Calculated properties

r²SCAN+rVV10 gives the neutral point defect V<sub>Se</sub> in Al<sub>2</sub>La<sub>3</sub>Se<sub>7</sub> in P3 (selenium chemical potential at its upper limit) a formation energy of 3.14 eV.
r²SCAN+rVV10 predicts that a Ba<sub>3</sub>GaN<sub>3</sub>(10-11) slab in P6<sub>3</sub>/m has a surface energy of 0.64 J/m².
r²SCAN+rVV10 gives a NiAs-type magnesium selenide(11-24) slab in P6<sub>3</sub>/mmc a surface energy of 0.74 J/m².
r²SCAN+rVV10 with independent particles and HSE06's gap, at long wavelengths gives AlCuF<sub>6</sub> in R-3 (gap: HSE06, wavelength: 589, thickness: 500) a long-wave refractive index by independent particles of 1.66 and a long-wave birefringence by independent particles of 0.021.
r²SCAN gives GaN<sub>4</sub>VZn<sub>2</sub> in Pbca a net magnetic moment of 0.00 μB per atom.
r²SCAN predicts that BeCdSe<sub>2</sub> in Pna2<sub>1</sub> has a formation energy of -0.83 eV per atom.
r²SCAN+D4 gives BrNbTe in C2/m a formation energy of -0.83 eV per atom.
r²SCAN+rVV10 predicts that Sc<sub>2</sub>Se<sub>2</sub>Te in Immm (elements: metals) (remark: another defect is cheaper) has an energy of the cheapest swap of two unlike atoms of 2.13 eV.
r²SCAN predicts that BeRu<sub>3</sub> in R-3m has a shear modulus of 96 GPa and a Young's modulus of 255 GPa.
HSE gives ReTeSe in P-1 a computed band gap of 1.18 eV.
r²SCAN predicts that NiRh<sub>2</sub>Ti in P4/mmm has a density of 9.87 g/cm³, an energy above competing phases of 3 meV/atom, a cohesive energy of 5.67 eV/atom and a states at Fermi level of 0.79 per eV per atom.
r²SCAN+U ΔSCF, scaled to measurement predicts that Gd<sub>3</sub>H<sub>8</sub>Lu<sub>4</sub>O<sub>8</sub>Sc in P1 has an estimated energy of Ce³⁺'s lowest 4f-5d absorption of 2.63 eV.
r²SCAN gives AlLiMg<sub>4</sub>Te<sub>8</sub>Zn<sub>2</sub> in I-4m2 a formation energy of -0.84 eV per atom.
r²SCANh gives Y12BiTa3O28 in P2 a computed band gap with spin-orbit coupling of 3.61 eV, a density of 6.41 g/cm³ and an energy above competing phases of 3 meV/atom.
OFR2 predicts that As<sub>3</sub>IrNi<sub>3</sub>Se<sub>5</sub> in P1 has a net magnetic moment of 0.00 μB per atom.
HSE predicts that Sr2ZrSnSi2O10 in Pna21 has an electronic permittivity of 2.90, a lowest optical vibration at Γ of 39 cm⁻¹ and a highest vibration at Γ, with the longitudinal shift of 1085 cm⁻¹.